Simulation summary

Within PET-OMat-S (machine-learned potential), MnAl (manganese aluminum) (No. 221) (strained +4.5% in shear between [110] and [001]) is found to have an energy relative to the unstrained cell of 9.396 meV/atom and a shear stress of 5.319 GPa.
ordered W0.5Mo0.5 (No. 38) (under uniaxial strain of -1.5% in the [010] direction) was studied in PET-OMat-S (machine-learned potential), where its energy relative to the unstrained cell equals 4.485 meV/atom and its uniaxial stress, positive in tension equals -5.923 GPa.
ordered Ge0.5Si0.5O2 (No. 109) (-1% equibiaxial strain in (001)) was studied in CHGNet 0.3.0 (machine-learned potential), where its energy relative to the unstrained cell equals 2.178 meV/atom and its mean in-plane stress, positive in tension equals -4.027 GPa.
anti-CdI2-type dititanium oxide (No. 164) (-3% equibiaxial strain in (0001)) was studied in PET-OMAD-S (machine-learned potential), where its energy relative to the unstrained cell equals 21.24 meV/atom and its mean in-plane stress, positive in tension equals -9.652 GPa.
C2 Mo1 Si1 (No. 186) (+2% equibiaxial strain in (0001)) was studied in PBE, where its energy relative to the unstrained cell equals 12.38 meV/atom and its mean in-plane stress, positive in tension equals 8.268 GPa.
Within PBE, ordered Sc0.75Al0.25N (No. 65) (under uniaxial strain of +1% in the [001] direction) is found to have an energy relative to the unstrained cell of 1.306 meV/atom and a uniaxial stress, positive in tension of 3.671 GPa.
Within PBE, zinc-blende mercury telluride (strained +4.5% in shear between [110] and [001]) is found to have an energy relative to the unstrained cell of 4.195 meV/atom and a shear stress of 0.810 GPa.
Within PBEsol, Zr3TiO8 (C222) (-2.25% biaxial strain in the (100) plane, other dimensions held) is found to have an energy relative to the unstrained cell of 17.90 meV/atom and a mean in-plane stress, positive in tension of -9.427 GPa.